Compound  System  Functional  Remark  O 1s BE shift (initial state only) vs. mean O BE of the defect-free film [eV]  Initial-state O 1s core-level binding energy shift relative to the same atom in the defect-free structure [eV]
underdense amorphous InGaZnO₄ of density 5.24 g/cm³  O atom (bonded to 2 In and 1 Zn; 3.98 Å from the defect) at an O vacancy holding one H (charge +1; as H on metal; the missing O was bonded to 2 Ga and 1 Zn; nearest metals Ga at 1.7 Å, Ga at 1.8 Å, Zn at 3.4 Å, Ga at 3.9 Å and In at 3.9 Å)  r2SCAN  not checked against measurements; a learned potential made the glass; without the cell's charged background, about 0.2 eV higher per unit of positive charge; with the core hole its sign may differ  -0.22  0.00